CH3CHCH2 adsorbed on Al-terminated D023-ZrAl3(110) was studied in rev-vdW-DF2 (remark: this method missed its lab check), where its adsorption energy (negative if bound) equals -0.94 eV and its formation energy (against CH4(g) and H2(g)) equals 1.89 eV.
SiHCl3 adsorbed on Ru/Si-terminated CsCl-type RuSi(110) precovered with 16.5 Ru per nm² (periodic surface cell of 0.97 square nanometres) was studied in r2SCAN+rVV10//rev-vdW-DF2 (remark: the same calculation in rev-vdW-DF2 missed its lab check on clean surfaces; the program warned about an electronic state; an adsorbed state may be short-lived; it may split as it lands), where its adsorption energy (negative if bound) equals -1.12 eV.
Within ωB97M-V//r2SCAN+rVV10, Mo(CO)6 adsorbed on a free monolayer of WS2 (coverage 0.72 per nm², intact) (remark: not checked against measurements) is found to have an adsorption energy (negative if bound) of -0.45 eV.
CO/Ge(111):H, with each top-layer Ge bonded to a single H (adsorbed as the whole molecule, 0.80 per square nanometre) was studied in HSE06-D3//r2SCAN+rVV10 (remark: not checked against measurements), where its adsorption energy (negative if bound) equals -0.12 eV.
Within ωB97M-V//r2SCAN+rVV10, Si(OEt)4 adsorbed on hydroxylated wurtzite ZnO(0001), with 5.6 bridging OH per nm² (adsorbed as the whole molecule, 0.92 per square nanometre) (remark: not checked against measurements; the slab has an unscreened polarization field; a bond of the surface opens) is found to have an adsorption energy (negative if bound) of -2.13 eV.
NH3 on Mo(321) in the presence of preadsorbed acac (1.8 ligands/nm²) (1.67 nm² cell, acac: acetylacetonate) was studied in rev-vdW-DF2 (remark: this method missed its lab check on clean surfaces; the layer has a lower arrangement that the search missed), where its adsorption energy (negative if bound) equals -1.16 eV.
Within RPBE//rev-vdW-DF2, SiH3N(CH3)2 adsorbed on Ni/Si-terminated NiSi(111) precovered with 3.5 N(CH3)2 per nm² (1.16 nm² cell) (remark: the same calculation in rev-vdW-DF2 missed its lab check on clean surfaces; an adsorbed state may be short-lived) is found to have an adsorption energy (negative if bound) of 0.47 eV.
Within RPBE//rev-vdW-DF2, Cl atom on Si-terminated PtSi(011) with axes b < a < c and a PF3 precoverage of 4.4 nm⁻² (periodic surface cell of 1.58 square nanometres) (remark: the same calculation in rev-vdW-DF2 missed its lab check on clean surfaces; the layer has a lower arrangement that the search missed; the search may have missed a lower arrangement of the layer) is found to have an adsorption energy (negative if bound) of -3.20 eV.